Task: estimate the r2SCAN+rVV10 result for BaLa5Bi6 (No. 12).
Answer: bulk modulus 48 GPa